Simulation summary

Formula & System & Functional & Remark & Infrared band strength per cell for out-of-plane polarisation [km/mol] \\
\hline
α-cristobalite SiO2(101) with 4.9 single silanols per nm² & band of the bend of OH bonded to Si (the higher in wavenumber of 2 such; one mode per cell) at the reacting site before the step Zn-O-H* + HfCl4 → Zn-O-HfCl3* + HCl (earlier: ZnMe2 binds at O-H and loses Me as CH4, then H2O replaces the grafted group's Me with OH, releasing CH4), 1.6 nm² cell & r2SCAN+rVV10 & not checked against measurements & 17 \\